With DFT-PBE, we obtain for trigonal Y2Ga4ScAlN8 (#156) (remark: doubtful: it includes the strain energy of another functional's geometry) an energy of mixing ΔE_mix (reference states: YGa2AlN4 and YGa2ScN4, both in space group P3m1) of 5.709 meV atom⁻¹.